Computed values

At the LDA level, rock-salt SrS shows a Poisson's ratio from the Hill-averaged bulk and shear moduli of 0.238, a longitudinal acoustic velocity (polycrystalline average) of 5.358 km s⁻¹, an aggregate shear-wave velocity V_S of 3.143 km s⁻¹ and a Debye temperature derived from elastic moduli of 350.9 K. According to GGA-PBEsol, PtRb2H6 (Fm-3m, no. 225) has a Poisson's ratio from the Hill-averaged bulk and shear moduli of 0.295, a longitudinal acoustic velocity (polycrystalline average) of 2.499 km s⁻¹, an aggregate shear-wave velocity V_S of 1.348 km s⁻¹ and a Debye temperature derived from elastic moduli of 175.7 K. According to optB86b-vdW, AuCu3-type In3Sc (Pm-3m, no. 221) has a Poisson's ratio from the Hill-averaged bulk and shear moduli of 0.325, a longitudinal acoustic velocity (polycrystalline average) of 3.618 km s⁻¹, an aggregate shear-wave velocity V_S of 1.843 km s⁻¹ and a Debye temperature derived from elastic moduli of 217.2 K. According to GGA-PBE, h-ScN (P63/mmc) (remark: doubtful) has a Poisson's ratio from the Hill-averaged bulk and shear moduli of 0.310 and a longitudinal acoustic velocity (polycrystalline average) of 8.394 km s⁻¹. According to GGA-PBEsol, cubic SnSrO3 has a Poisson's ratio from the Hill-averaged bulk and shear moduli of 0.250, a longitudinal acoustic velocity (polycrystalline average) of 6.696 km s⁻¹, an aggregate shear-wave velocity V_S of 3.865 km s⁻¹ and a Debye temperature derived from elastic moduli of 537.5 K. Experiment gives Sb (rhombohedral, R-3m) a Poisson's ratio of 0.33 (polycrystal, derived from measured elastic moduli). At the r2SCAN+D4 level, simple cubic Sb shows a Poisson's ratio from the Hill-averaged bulk and shear moduli of 0.316. Measurements on ZrC (Fm-3m) find a Poisson's ratio of 0.2 (face-centred cubic), a longitudinal speed of sound of 8.24 km/s (298 K) and a Debye temperature of 649 K (calorimetric, per gram-atom basis, average or preferred value, low-temperature heat capacity). According to r²SCAN, rock-salt ZrC has a Poisson's ratio from the Hill-averaged bulk and shear moduli of 0.202, a longitudinal acoustic velocity (polycrystalline average) of 8.380 km s⁻¹, an aggregate shear-wave velocity V_S of 5.123 km s⁻¹ and a Debye temperature derived from elastic moduli of 714.7 K. When GaAs (F-43m) is measured, the Poisson's ratio is 0.24, the Vickers hardness is 7.5 GPa (sphalerite, 50 g load), the longitudinal speed of sound is 5.12 km/s, the transverse speed of sound is 3.35 km/s (300 K) and the Debye temperature is 350 K. At the GGA-PBE level, zinc-blende GaAs (F-43m, no. 216) shows a Poisson's ratio from the Hill-averaged bulk and shear moduli of 0.227, a theoretical Vickers hardness (H_v, empirical model) of 6.104 GPa, a longitudinal acoustic velocity (polycrystalline average) of 4.754 km s⁻¹, an aggregate shear-wave velocity V_S of 2.827 km s⁻¹ and a Debye temperature derived from elastic moduli of 324.2 K.